First-principles data

We ran r²SCAN+rVV10 on the (110) surface of α-Po (top layer Po, then Po) and found that its E_surf is 0.42 J/m². When the (101̄1) surface of YHg₂ in P6/mmm, #191 (top layer Hg, then Y) is calculated with DFT (r2SCAN), the E_surf is 0.84 J/m². When the (100) surface of SbF₅ in C2/c, #15 (top layer F, then F and SbF) is calculated with r²SCAN+rVV10, the E_surf is 0.14 J/m². When the (010) surface of Ti₂O(PO₄)₂ in P1̄, #2 (top layer half a layer of O, then P) is calculated with DFT (r2SCAN), the E_surf is 0.54 J/m². When the (101̄1) surface of YScO₃ in P6₃/mmc, #194 (top layer half a layer of Y, then 2 O) is calculated with DFT (r2SCAN), the E_surf is 1.38 J/m². We ran DFT (r2SCAN) on the (110) surface of A15 Mo3Si in Pm-3n (ending in half a plane of Si over Mo) and found that its E_surf is 2.77 J/m². We ran DFT (r2SCAN) on the (110) surface of NaY(BH4)4 in C2221 (ending in Na over 3 H) and found that its E_surf is 0.09 J/m². We ran DFT (r2SCAN) on the (310) surface of Al₁₂Si in Im3̄, #204 (top layer Al, then 2 Al, Al and 2 Al) and found that its E_surf is 0.88 J/m². When the (213̄0) surface of w-BN (top layer BN, then BN) is calculated with DFT (r2SCAN), the E_surf is 2.35 J/m². We ran DFT (r2SCAN) on the (213̄1) surface of Sc₆AsO₁₂ in R3̄, #148 (top layer O, then O and 2 O) and found that its E_surf is 0.83 J/m². We ran DFT (r2SCAN) on the (201̄) surface of CoV₂S₄ in C2/m, #12 (top layer S, then VS) and found that its E_surf is 0.50 J/m². Experiment gives Ag (Fm-3m) a mean surface energy of 1.14 J/m² (crystal-vapor). When the (101̄1) surface of 4H hexagonal Ag (top layer half a layer of Ag, then Ag and Ag) is calculated with DFT (r2SCAN), the E_surf is 0.98 J/m². We ran r²SCAN+rVV10 on the (112̄0) surface of K₆HgSe₄ in P6₃mc, #186 (top layer K, then KSe) and found that its E_surf is 0.34 J/m². When the (001) surface of Zr₂FeNiIr₂Al₂ in P4̄m2, #115 (top layer half a layer of NiIr, then ZrAl) is calculated with DFT (r2SCAN), the E_surf is 2.33 J/m². When the (011̄2) surface of B₆As in R3̄m, #166 (top layer 3 B, then As) is calculated with DFT (r2SCAN), the E_surf is 2.36 J/m². We ran DFT (r2SCAN) on the (010) surface of beta-WO₃ in Pbcn, #60 (top layer O, then WO) and found that its E_surf is 1.47 J/m². When the (101̄1) surface of Y₆ZrO₁₂ in R3̄, #148 (top layer O, then O and Y) is calculated with DFT (r2SCAN), the E_surf is 1.28 J/m². When the (130) surface of SnO in Pmn2₁, #31 (top layer O (out of SnO), then Sn (out of SnO) and SnO) is calculated with r²SCAN+rVV10, the E_surf is 0.47 J/m². We ran r²SCAN+rVV10 on the (100) surface of C₉H₁₁Cd₂NO₁₃ in P1̄, #2 (top layer H (out of H₂O₂), then half a layer of H, HO₂ (out of H₂O₂) and 2 O) and found that its E_surf is 0.28 J/m². We ran r²SCAN+U on the (100) surface of AgFe₂Mo₃O₁₂ in P1̄, #2 (top layer O, then O and Ag) and found that its E_surf is 0.39 J/m². We ran DFT (r2SCAN) on the (10-11) surface of TbCo4B in P6/mmm (ending in half a plane of Tb over Co) and found that its E_surf is 2.19 J/m². We ran DFT (r2SCAN) on the (110) surface of KDy(CO₃)₂ in C2/c, #15 (top layer O, then K) and found that its E_surf is 0.55 J/m². We ran DFT (r2SCAN) on the (011̄2) surface of Ga₂Hf₅N₃ in R3̄m, #166 (top layer Ga, then Hf, Hf, N and HfN) and found that its E_surf is 1.69 J/m². We ran r²SCAN+U on the (001) surface of perovskite ScCrO₃ (top layer O, then 2 O and Sc) and found that its E_surf is 2.05 J/m².